Computed values

(1-10)-oriented C18H28Cl4N4O10S2Zn surface in P-1, no. 2, outermost layer H (out of CHS), subsurface H (out of CH), H, C (out of CH), CH (out of COH), a half-occupied layer of H, N, H (out of CH), Cl, C (out of CH), a half-occupied layer of H, O (out of COH), H, Cl, O, H (out of CH), H, CH2, C (out of CH), CH, H, CS (out of CHS) and C2O2, from the bulk band edges; r2SCAN+rVV10; CBM depth below vacuum 1.64 eV
(101)-oriented PtSe surface in P4_2/mmc, no. 131, outermost layer Se, subsurface 2 Pt, from the bulk band edges; r²SCAN; CBM depth below vacuum 5.45 eV